crystal & system & method & result \\
\hline
pair of neutral Y and Rh atoms in vacuum & in the lowest electronic state located & scalar-relativistic r2SCAN & energy separation of the two lowest-lying electronic configurations found at an internuclear distance of 1.4 Å 0.69 eV; energy separation of the two lowest-lying electronic configurations found at an internuclear distance of 1.5 Å 0.68 eV; energy separation of the two lowest-lying electronic configurations found at an internuclear distance of 1.6 Å 0.73 eV; energy separation of the two lowest-lying electronic configurations found at an internuclear distance of 1.8 Å 0.96 eV \\
pair of neutral Ti and Hg atoms in vacuum & in the lowest electronic state located & scalar-relativistic r2SCAN & energy separation of the two lowest-lying electronic configurations found at an internuclear distance of 0.45 Å 0.52 eV; energy separation of the two lowest-lying electronic configurations found at an internuclear distance of 0.5 Å 0.68 eV; energy separation of the two lowest-lying electronic configurations found at an internuclear distance of 0.6 Å 0.55 eV; energy separation of the two lowest-lying electronic configurations found at an internuclear distance of 0.8 Å 1 eV; energy separation of the two lowest-lying electronic configurations found at an internuclear distance of 0.9 Å 0.95 eV; energy separation of the two lowest-lying electronic configurations found at an internuclear distance of 1 Å 0.95 eV \\
pair of neutral H and Nb atoms in vacuum & in the lowest electronic state located & scalar-relativistic r2SCAN & energy separation of the two lowest-lying electronic configurations found at an internuclear distance of 1 Å 0.69 eV; energy separation of the two lowest-lying electronic configurations found at an internuclear distance of 1.1 Å 0.56 eV; energy separation of the two lowest-lying electronic configurations found at an internuclear distance of 1.2 Å 0.44 eV; energy separation of the two lowest-lying electronic configurations found at an internuclear distance of 1.3 Å 0.35 eV; energy separation of the two lowest-lying electronic configurations found at an internuclear distance of 1.4 Å 0.27 eV \\
an isolated pair of neutral Al and S atoms & lowest electronic state found & scalar-relativistic r2SCAN & energy separation of the two lowest-lying electronic configurations found at an internuclear distance of 0.3 Å 0.17 eV; energy separation of the two lowest-lying electronic configurations found at an internuclear distance of 0.35 Å 0.72 eV \\
pair of neutral Sc and Ni atoms in vacuum & in the lowest electronic state located & scalar-relativistic r2SCAN & energy separation of the two lowest-lying electronic configurations found at an internuclear distance of 1.6 Å 0.35 eV; energy separation of the two lowest-lying electronic configurations found at an internuclear distance of 1.8 Å 0.57 eV \\
an isolated pair of neutral Mn and Pd atoms & lowest electronic state found & scalar-relativistic r2SCAN & energy separation of the two lowest-lying electronic configurations found at an internuclear distance of 0.25 Å 0.65 eV; energy separation of the two lowest-lying electronic configurations found at an internuclear distance of 0.35 Å 0.61 eV; energy separation of the two lowest-lying electronic configurations found at an internuclear distance of 0.6 Å 0.20 eV; energy separation of the two lowest-lying electronic configurations found at an internuclear distance of 0.7 Å 0.40 eV; energy separation of the two lowest-lying electronic configurations found at an internuclear distance of 0.8 Å 0.74 eV; energy separation of the two lowest-lying electronic configurations found at an internuclear distance of 0.9 Å 0.39 eV \\
pair of neutral Pd and Tl atoms in vacuum & in the lowest electronic state located & scalar-relativistic r2SCAN & energy separation of the two lowest-lying electronic configurations found at an internuclear distance of 0.4 Å 0.73 eV; energy separation of the two lowest-lying electronic configurations found at an internuclear distance of 0.45 Å 0.06 eV; energy separation of the two lowest-lying electronic configurations found at an internuclear distance of 0.5 Å 0.80 eV; energy separation of the two lowest-lying electronic configurations found at an internuclear distance of 0.9 Å 0.34 eV; energy separation of the two lowest-lying electronic configurations found at an internuclear distance of 1.2 Å 0.84 eV; energy separation of the two lowest-lying electronic configurations found at an internuclear distance of 1.3 Å 0.15 eV \\
pair of neutral Si and W atoms in vacuum & in the lowest electronic state located & scalar-relativistic r2SCAN & energy separation of the two lowest-lying electronic configurations found at an internuclear distance of 1.6 Å 0.91 eV; energy separation of the two lowest-lying electronic configurations found at an internuclear distance of 1.8 Å 0.22 eV; energy separation of the two lowest-lying electronic configurations found at an internuclear distance of 2 Å 0.06 eV; energy separation of the two lowest-lying electronic configurations found at an internuclear distance of 2.2 Å 0.20 eV \\
pair of neutral Na and Hg atoms in vacuum & in the lowest electronic state located & scalar-relativistic r2SCAN & energy separation of the two lowest-lying electronic configurations found at an internuclear distance of 2.6 Å 0.97 eV \\
an isolated pair of neutral Rb and Cs atoms & lowest electronic state found & scalar-relativistic r2SCAN & energy separation of the two lowest-lying electronic configurations found at an internuclear distance of 0.35 Å 0.28 eV; energy separation of the two lowest-lying electronic configurations found at an internuclear distance of 0.4 Å 0.66 eV; energy separation of the two lowest-lying electronic configurations found at an internuclear distance of 0.5 Å 0.03 eV; energy separation of the two lowest-lying electronic configurations found at an internuclear distance of 1 Å 0.84 eV; energy separation of the two lowest-lying electronic configurations found at an internuclear distance of 1.1 Å 0.20 eV; energy separation of the two lowest-lying electronic configurations found at an internuclear distance of 1.2 Å 0.17 eV \\
pair of neutral Ti and Tl atoms in vacuum & in the lowest electronic state located & scalar-relativistic r2SCAN & energy separation of the two lowest-lying electronic configurations found at an internuclear distance of 0.7 Å 0.43 eV; energy separation of the two lowest-lying electronic configurations found at an internuclear distance of 0.8 Å 0.19 eV; energy separation of the two lowest-lying electronic configurations found at an internuclear distance of 0.9 Å 0.50 eV; energy separation of the two lowest-lying electronic configurations found at an internuclear distance of 1 Å 0.54 eV; energy separation of the two lowest-lying electronic configurations found at an internuclear distance of 1.1 Å 0.14 eV; energy separation of the two lowest-lying electronic configurations found at an internuclear distance of 1.2 Å 0.29 eV \\
pair of neutral O and Tl atoms in vacuum & in the lowest electronic state located & scalar-relativistic r2SCAN & energy separation of the two lowest-lying electronic configurations found at an internuclear distance of 0.9 Å 0.70 eV; energy separation of the two lowest-lying electronic configurations found at an internuclear distance of 1 Å 0.19 eV; energy separation of the two lowest-lying electronic configurations found at an internuclear distance of 1.1 Å 0.80 eV; energy separation of the two lowest-lying electronic configurations found at an internuclear distance of 1.8 Å 0.99 eV \\
pair of neutral Ba and Hg atoms in vacuum & in the lowest electronic state located & scalar-relativistic r2SCAN & energy separation of the two lowest-lying electronic configurations found at an internuclear distance of 3.5 Å 0.18 eV \\
an isolated pair of neutral Ga and W atoms & lowest electronic state found & scalar-relativistic r2SCAN & energy separation of the two lowest-lying electronic configurations found at an internuclear distance of 1.6 Å 0.61 eV; energy separation of the two lowest-lying electronic configurations found at an internuclear distance of 1.8 Å 0.14 eV; energy separation of the two lowest-lying electronic configurations found at an internuclear distance of 2 Å 0.46 eV; energy separation of the two lowest-lying electronic configurations found at an internuclear distance of 2.2 Å 0.03 eV; energy separation of the two lowest-lying electronic configurations found at an internuclear distance of 2.4 Å 0.35 eV \\
an isolated pair of neutral Mg and Si atoms & lowest electronic state found & scalar-relativistic r2SCAN & energy separation of the two lowest-lying electronic configurations found at an internuclear distance of 0.4 Å 0.59 eV; energy separation of the two lowest-lying electronic configurations found at an internuclear distance of 0.45 Å 0.53 eV; energy separation of the two lowest-lying electronic configurations found at an internuclear distance of 0.5 Å 0.84 eV; energy separation of the two lowest-lying electronic configurations found at an internuclear distance of 0.6 Å 0.85 eV; energy separation of the two lowest-lying electronic configurations found at an internuclear distance of 0.7 Å 0.02 eV; energy separation of the two lowest-lying electronic configurations found at an internuclear distance of 0.8 Å 0.31 eV \\
an isolated pair of neutral Tc and Ru atoms & lowest electronic state found & scalar-relativistic r2SCAN & energy separation of the two lowest-lying electronic configurations found at an internuclear distance of 1.4 Å 0.05 eV; energy separation of the two lowest-lying electronic configurations found at an internuclear distance of 1.5 Å 0.05 eV; energy separation of the two lowest-lying electronic configurations found at an internuclear distance of 1.6 Å 0.02 eV; energy separation of the two lowest-lying electronic configurations found at an internuclear distance of 1.8 Å 0.01 eV; energy separation of the two lowest-lying electronic configurations found at an internuclear distance of 2 Å 0.14 eV \\